DFT results

| crystal | system | functional | remark | Gibbs free energy change on adsorption (harmonic) at 200 °C and 10 Pa [eV] | Gibbs free energy change on adsorption (harmonic) at 300 °C and 10 Pa [eV] | Gibbs free energy change on adsorption (harmonic) at 400 °C and 10 Pa [eV] |
|---|---|---|---|---|---|---|
| CF2O adsorbed on Mo(110) | - | rev-vdW-DF2 | this method missed its lab check on binding energies; some starts fell apart, so it may be short-lived | -0.21 | 0.05 | 0.30 |
| SiCl2I2 adsorbed on Si/Ti-terminated C54-TiSi2(131) (axes a < b < c) | - | optB88-vdW//rev-vdW-DF2 | the same calculation in rev-vdW-DF2 missed its lab check on binding energies; an adsorbate has partly split; some starts fell apart, so it may be short-lived | -1.34 | -1.08 | -0.82 |
| CH₃CHCH₂ adsorbed on the Ru(101̄5) surface | - | r2SCAN+rVV10//rev-vdW-DF2 | the same calculation in rev-vdW-DF2 missed its lab check on binding energies | -0.86 | -0.60 | -0.35 |
| cod adsorbed on Ir(111) | cod: 1,5-cyclooctadiene | r2SCAN+rVV10//rev-vdW-DF2 | the same calculation in rev-vdW-DF2 missed its lab check on binding energies | -1.10 | -0.80 | -0.49 |
| adsorbed Si₂Cl₆ on silicon-terminated MoSi₂(101̄1) (hexagonal polymorph) | - | r2SCAN+rVV10//rev-vdW-DF2 | the same calculation in rev-vdW-DF2 missed its lab check on binding energies | 0.74 | 1.00 | 1.25 |
| CH2CCHCCH adsorbed on Al-terminated θ-CuAl2(001) | - | r2SCAN+rVV10//rev-vdW-DF2 | the same calculation in rev-vdW-DF2 missed its lab check on binding energies | -2.10 | -1.77 | -1.45 |
| CH₂NH* on Al-terminated Al₃Ti(110) | - | RPBE//rev-vdW-DF2 | the same calculation in rev-vdW-DF2 missed its lab check on binding energies | 0.53 | 0.80 | 1.07 |
| Al(N(CH3)2)F2 adsorbed on Al-terminated Al3Ta(110) | - | rev-vdW-DF2 | this method missed its lab check on binding energies | -1.32 | -1.03 | -0.75 |
| CH₂CCO adsorbed on the Rh(111) surface | - | r2SCAN+rVV10//rev-vdW-DF2 | the same calculation in rev-vdW-DF2 missed its lab check on binding energies; the slab's lower magnetic state isn't used | -2.09 | -1.81 | -1.53 |
| MoOBr* on Si-terminated Mo₃Si(110) | - | optB88-vdW//rev-vdW-DF2 | the same calculation in rev-vdW-DF2 missed its lab check on binding energies | -3.68 | -3.39 | -3.10 |
| H₂ adsorbed on the Al/Co termination of CoAl(110) | - | optB88-vdW//rev-vdW-DF2 | the same calculation in rev-vdW-DF2 missed its lab check on binding energies; some starts fell apart, so it may be short-lived | 0.63 | 0.76 | 0.89 |
| CH2CO adsorbed on Si-terminated MnP-type RhSi(011) (axes b < a < c) | - | optB88-vdW//rev-vdW-DF2 | the same calculation in rev-vdW-DF2 missed its lab check on binding energies | -0.22 | 0.06 | 0.34 |